Computed values

HfF4(100), reaction Hf* + 4 F* + 3 Si(CH3)3(OCH3)(g) → Hf vacancy + HfF(OCH3)3(g) + 3 SiF(CH3)3(g) at a top Hf atom (originally bonded to 6 F), 1.52 nm² cell; RPBE//r²SCAN+rVV10 (remark: r2SCAN+rVV10 missed its lab check on which materials etch); overall reaction energy per atom removed 0.44 eV
F-covered amorphous HfO2 (6.7 F atoms/nm²), reaction Hf* + 4 F* + PMe3(g) → Hf vacancy + HfF4(PMe3)(g) at a top Hf atom (originally bonded to 5 F and 1 O), simulation cell with a 1.19 nm² cross-section parallel to the surface; RPBE//r²SCAN+rVV10 (remark: not checked against measurements; one patch of a glass that a learned potential made; the surface is metastable, as it has a lower form); overall reaction energy per atom removed 0.94 eV
(110) MgF2, reaction Mg* + 2 F* + PMe3(g) → Mg vacancy + MgF2(PMe3)(g) at a top Mg atom (originally bonded to 5 F), simulation cell with a 1.58 nm² cross-section parallel to the surface; ωB97M-V//r²SCAN+rVV10 (remark: not checked against measurements); overall reaction energy per atom removed 4.94 eV
crystalline InF3 [R-3c], etch reaction InF3(s) + CO(g) → InF3(CO)(g); HSE06-D3(BJ)//r²SCAN+rVV10 (remark: only r2SCAN+rVV10 has a lab check's verdict); overall reaction energy per atom removed 2.83 eV
5-fold site on the ScF3(100) surface, reaction Sc* + 3 F* + NH3(g) → Sc vacancy + ScF3(NH3)(g) at a top Sc atom (originally bonded to 5 F), simulation cell with a 1.62 nm² cross-section parallel to the surface; RPBE//r²SCAN+rVV10 (remark: not checked against measurements; the vacancy's form may be peculiar to r2SCAN+rVV10); overall reaction energy per atom removed 3.42 eV
fluorine-passivated β-Ga2O3(010) with 11.6 fluorine atoms per nm², reaction Ga* + 3 F* + HI(g) → Ga vacancy + GaF2I(g) + HF(g) at a top Ga atom (originally bonded to 3 F and 2 O), simulation cell with a 1.37 nm² cross-section parallel to the surface; RPBE//r²SCAN+rVV10 (remark: r2SCAN+rVV10 missed its lab check on which materials etch; the surface is metastable, as it has a lower form); overall reaction energy per atom removed 1.57 eV
crystalline MgCl2 [R-3m], etch reaction MgCl2(s) + 2 CO(g) → MgCl2(CO)2(g); HSE06-D3(BJ)//r²SCAN+rVV10 (remark: only r2SCAN+rVV10 has a lab check's verdict); overall reaction energy per atom removed 1.91 eV
(010) YF3, reaction Y* + 3 F* + 2 Hacac(g) → Y vacancy + YF(acac)2(g) + 2 HF(g) at a top Y atom (originally bonded to 8 F), simulation cell with a 1.66 nm² cross-section parallel to the surface; RPBE//r²SCAN+rVV10 (remark: r2SCAN+rVV10 missed its lab check on which materials etch); overall reaction energy per atom removed 2.76 eV
(100)-oriented δ-ZnCl2 surface, reaction Zn* + 2 Cl* + TMEDA(g) → Zn vacancy + ZnCl2(TMEDA)(g) (TMEDA = tetramethylethylenediamine) at a top Zn atom (originally bonded to 4 Cl), simulation cell with a 1.82 nm² cross-section parallel to the surface; HSE06-D3(BJ)//r²SCAN+rVV10 (remark: not checked against measurements); overall reaction energy per atom removed 0.77 eV
crystalline CoCl2 [R-3m], etch reaction CoCl2(s) + 2 CH3CN(g) → CoCl2(CH3CN)2(g); rev-vdW-DF2//r²SCAN+rVV10 (remark: only r2SCAN+rVV10 has a lab check's verdict); overall reaction energy per atom removed 0.11 eV
Cu(111) + adatom, reaction Cu* + 2 CH3COOH(g) → Cu(CH3COO)2(g) + H2(g) at the added Cu atom (originally bonded to 3 Cu), simulation cell with a 1.37 nm² cross-section parallel to the surface; rev-vdW-DF2//r²SCAN+rVV10 (remark: not checked against measurements); overall reaction energy per atom removed 0.82 eV
clean In2O3(111) surface of the bixbyite phase, reaction In* + 3 HCOOH(g) → In vacancy holding 3 H + In(HCOO)3(g) at a top In atom (originally bonded to 5 O), simulation cell with a 1.78 nm² cross-section parallel to the surface; RPBE//r²SCAN+rVV10 (remark: r2SCAN+rVV10 missed its lab check on which materials etch; the last uptake includes an O atom's return to its site); overall reaction energy per atom removed -0.71 eV
crystalline SrF2 [Fm-3m], etch reaction SrF2(s) + 2 H(Me2amd)(g) → Sr(Me2amd)2(g) + 2 HF(g) (Me2amd = N,N'-dimethylacetamidinate); rev-vdW-DF2//r²SCAN+rVV10 (remark: only r2SCAN+rVV10 has a lab check's verdict); overall reaction energy per atom removed 5.10 eV
crystalline Al2O3 [R-3c], etch reaction 1/2 Al2O3(s) + 3 HCl(g) + TMEDA(g) → AlCl3(TMEDA)(g) + 1.5 H2O(g) (TMEDA = tetramethylethylenediamine); rev-vdW-DF2//r²SCAN+rVV10 (remark: only r2SCAN+rVV10 has a lab check's verdict); overall reaction energy per atom removed -0.34 eV
(10-14) NiCl2, reaction Ni* + 2 Cl* + iPrOH(g) → Ni vacancy + NiCl(OiPr)(g) + HCl(g) at a top Ni atom (originally bonded to 5 Cl), simulation cell with a 1.44 nm² cross-section parallel to the surface; HSE06-D3(BJ)//r²SCAN+rVV10 (remark: r2SCAN+rVV10 missed its lab check on which materials etch); overall reaction energy per atom removed 3.97 eV
(001) CuCl2, reaction Cu* + 2 Cl* + THF(g) → Cu vacancy + CuCl2(THF)(g) at a top Cu atom (originally bonded to 4 Cl), simulation cell with a 1.67 nm² cross-section parallel to the surface; r²SCAN+rVV10 (remark: not checked against measurements; a lower magnetic state may exist); overall reaction energy per atom removed 2.55 eV
crystalline LaF3 [P-3c1], etch reaction LaF3(s) + en(g) → LaF3(en)(g) (en = ethylenediamine); ωB97M-V//r²SCAN+rVV10 (remark: only r2SCAN+rVV10 has a lab check's verdict); overall reaction energy per atom removed 3.10 eV
Ru(0001) + adatom, reaction Ru* + 2 Hacac(g) → Ru(acac)2(g) + H2(g) at the added Ru atom (originally bonded to 3 Ru), simulation cell with a 1.57 nm² cross-section parallel to the surface; rev-vdW-DF2//r²SCAN+rVV10 (remark: not checked against measurements; its electronic state is in doubt); overall reaction energy per atom removed 0.85 eV
bulk CaF2 [Fm-3m], etch reaction CaF2(s) + 2 HCl(g) → CaCl2(g) + 2 HF(g); HSE06-D3(BJ)//r²SCAN+rVV10 (remark: only r2SCAN+rVV10 has a lab check's verdict); overall reaction energy per atom removed 3.98 eV
(110) NiF2, reaction Ni* + 2 F* + Al(CH3)3(g) → Ni vacancy + NiF(CH3)(g) + AlF(CH3)2(g) at a top Ni atom (originally bonded to 5 F), simulation cell with a 1.20 nm² cross-section parallel to the surface; rev-vdW-DF2//r²SCAN+rVV10 (remark: r2SCAN+rVV10 missed its lab check on which materials etch); overall reaction energy per atom removed 3.27 eV
crystalline ZnF2 [P42/mnm], etch reaction ZnF2(s) + 2 HCl(g) → ZnCl2(g) + 2 HF(g); ωB97M-V//r²SCAN+rVV10 (remark: only r2SCAN+rVV10 has a lab check's verdict); overall reaction energy per atom removed 1.37 eV
clean wurtzite ZnO(10-10) surface, reaction Zn* + 2 HCl(g) + 2 N2H4(g) → Zn vacancy holding 2 H + ZnCl2(N2H4)2(g) at a top Zn atom (originally bonded to 3 O), simulation cell with a 1.34 nm² cross-section parallel to the surface; RPBE//r²SCAN+rVV10 (remark: not checked against measurements; the last uptake includes an O atom's return to its site); overall reaction energy per atom removed -2.84 eV
crystalline LaCl3 [P63/m], etch reaction LaCl3(s) + HI(g) → LaCl2I(g) + HCl(g); r²SCAN+rVV10; overall reaction energy per atom removed 3.51 eV
(100) AgCl, reaction Ag* + Cl* + CF3COOH(g) → Ag vacancy + Ag(CF3COO)(g) + HCl(g) at a top Ag atom (originally bonded to 4 Cl), simulation cell with a 1.81 nm² cross-section parallel to the surface; rev-vdW-DF2//r²SCAN+rVV10 (remark: r2SCAN+rVV10 missed its lab check on which materials etch; the whole slab distorted, so it may not be the real surface); overall reaction energy per atom removed 2.84 eV